Computed values

According to r2SCAN+U, Ba4CaCu2O6(CO3) (#38) (remark: Its Cu is formally divalent, but has no moment here. Opposed spins weren't tried, and may lie lower and have a far wider gap, so this state and its values may be false) has a magnitude of CQ(Ca) of 1.57 MHz, a frequency of the uppermost Ca NQR line of 0.316 MHz, an electric field gradient Vzz at C of 3.19 ×10²¹ V/m² and an electric field gradient asymmetry η at the carbon nucleus of 0.02.
According to HSE06 hybrid DFT, LaIn3Bi2 (C2/c) has a calculated bandgap energy of 0.0 eV.
At the r2SCAN+rVV10 shifted to the HSE06 gap level, C6H6N4O3Pb (#2) shows a n(589 nm) at 40° from the a axis of 1.76, a refractive index n for 589 nm light polarised at 28° to the c axis of 1.95 and an index of refraction at 21° to the b-axis for a wavelength of 589 nm of 2.24.
At the r2SCAN meta-GGA level, TbFeC2 (#38) shows an elastic modulus c44 of 122 GPa, an elastic modulus c55 of 74.7 GPa and an elastic modulus c66 of 80.1 GPa.
According to r2SCAN meta-GGA, CrUS3 (#62) has a magnetic moment per atom of 1.2 μB per atom.
According to r2SCAN meta-GGA, EuMo2Ge2N (#123) has an average volume of europium atoms by Bader partitioning of 18.3 Å3, an average volume of molybdenum atoms by Bader partitioning of 14.9 Å3, an average volume of germanium atoms by Bader partitioning of 19.9 Å3 and an average volume of nitrogen atoms by Bader partitioning of 10.8 Å3.
At the r2SCAN meta-GGA level, Ag4InF8 (#166) (remark: elastically unstable) shows an elastic modulus c11 of 20.4 GPa, an elastic modulus c12 of 28.9 GPa, an elastic modulus c13 of 22.6 GPa, an elastic modulus c33 of 53.8 GPa, an elastic modulus c44 of 1.6 GPa and an elastic modulus c14 of 9.3 GPa.
At the r2SCAN+rVV10 level, In5Se5Cl (#11) shows a hole eff. mass (b direction) of 0.52 m0, an effective mass of holes in a direction inclined at 25° to [10−1] of 1.3 m0 and an effective mass of holes in a direction inclined at 3° to [101] of 1.8 m0.
At the r2SCAN meta-GGA level, SrBi2PdO6 (#146) (remark: elastically unstable) shows an elastic modulus c15 of -37.7 GPa.
According to r2SCAN+rVV10 shifted to the HSE06 gap, C3H8N2S2 (#14) has a long-wavelength index of refraction of 1.86, a high-frequency relative permittivity of 3.45, an index of refraction at 589 nm of 1.91, a zero-frequency electronic birefringence Δn(0) of 0.265, a double refraction for 589 nm light of 0.309 and an Abbe number (νd) of 22.
According to r2SCAN meta-GGA, AgSbF4 (#109) has an electric field gradient Vzz at Ag of 8.51 ×10²¹ V/m², an electric field gradient asymmetry η at the silver nucleus of 0.69, an electric field gradient Vzz at Sb of -32.6 ×10²¹ V/m², an electric field gradient asymmetry η at the antimony nucleus of 0.46, a magnitude of CQ(Sb) of 428 MHz and a frequency of the uppermost Sb NQR line of 124 MHz.
At the r2SCAN meta-GGA level, Ta2Co3Ni3 (#47) shows an absorption cross section per particle volume (C_abs/V) for a small sphere immersed in water, 400 to 700 nm of 7.1 μm²/μm³ and an absorption cross section per particle volume (C_abs/V) for a small sphere immersed in water, 700 to 1350 nm of 2.2 μm²/μm³.